{"compound": "lutetium yttrium oxide LuYO3", "space_group": "P63/mmc, no. 194", "method": "SCAN", "remark": "doubtful", "hole mass (harmonic mean over directions) [m_e]": 1.129}
{"compound": "BaFCl", "space_group": "P4/nmm", "system": "+1.5% biaxial strain in the (001) plane", "method": "GGA-PBEsol", "hole mass (harmonic mean over directions) [m_e]": 1.415, "energy relative to the unstrained cell [meV/atom]": 1.574, "mean in-plane stress, positive in tension [GPa]": 0.853}
{"compound": "low cristobalite (SiO2)", "method": "GGA-PBE", "hole mass (harmonic mean over directions) [m_e]": 2.117}
{"compound": "mercury zinc gallium sulfide HgZnGa4S8", "space_group": "C2, no. 5", "method": "GGA-PBE", "hole mass (harmonic mean over directions) [m_e]": 0.478}
{"compound": "antifluorite Li2Te", "space_group": "Fm-3m", "method": "PBE+D3(BJ)", "hole mass (harmonic mean over directions) [m_e]": 0.446, "shear modulus (Hill average) [GPa]": 19.92, "Young's modulus (Hill average) [GPa]": 48.96, "elastic constant C11 [GPa]": 51.15, "elastic constant C12 [GPa]": 19.56}
{"compound": "thallium iodide TlI", "system": "freestanding sheet, +2% in-plane biaxial strain", "method": "r²SCAN", "hole mass (harmonic mean over directions) [m_e]": 0.411}
{"compound": "beryllium carbide Be2C", "space_group": "Fm-3m, no. 225", "system": "-2.25% [111] uniaxial strain, lateral dimensions fixed", "method": "WC", "hole mass (harmonic mean over directions) [m_e]": 0.311}
{"compound": "hafnium zirconium tin sulfide HfZr2SnS8", "space_group": "I-4, no. 82", "method": "GGA-PBE", "hole mass (harmonic mean over directions) [m_e]": 0.552}
{"compound": "Na3HF2", "space_group": "C2/m, no. 12", "method": "GGA-PBE", "remark": "doubtful", "hole mass (harmonic mean over directions) [m_e]": 3.152}
{"compound": "Sn2Zn2S3Se", "space_group": "P3m1", "method": "GGA-PBEsol", "hole mass (harmonic mean over directions) [m_e]": 0.498}
{"compound": "Al5GaP3As3", "space_group": "P3m1, no. 156", "system": "biaxially strained by -2% in the (0001) plane", "method": "r²SCAN", "hole mass (harmonic mean over directions) [m_e]": 0.332, "energy relative to the unstrained cell [meV/atom]": 10.46, "mean in-plane stress, positive in tension [GPa]": -3.979}
{"compound": "Sc4InAl3N8", "space_group": "C2/m", "method": "GGA-PBE", "hole mass (harmonic mean over directions) [m_e]": 0.464, "shear modulus (Hill average) [GPa]": 137.0, "Young's modulus (Hill average) [GPa]": 334.6}
{"compound": "Si2GeO6", "space_group": "C2, no. 5", "method": "GGA-PBE", "remark": "doubtful", "hole mass (harmonic mean over directions) [m_e]": 3.562}
{"compound": "AuP2SbSe6", "space_group": "C2, no. 5", "system": "using the AgP2SbSe6 cell parameters", "method": "r2SCAN+D3(BJ)", "remark": "doubtful", "hole mass (harmonic mean over directions) [m_e]": 0.595}
{"compound": "scheelite WSrO4", "space_group": "I41/a, no. 88", "system": "biaxially strained by -4.5% in the (001) plane", "method": "SCAN", "hole mass (harmonic mean over directions) [m_e]": 2.177, "energy relative to the unstrained cell [meV/atom]": 34.07, "mean in-plane stress, positive in tension [GPa]": -8.574}
{"compound": "Na2TaNbO6", "space_group": "P4/mmm", "method": "GGA-PBE", "remark": "doubtful", "hole mass (harmonic mean over directions) [m_e]": 1.696}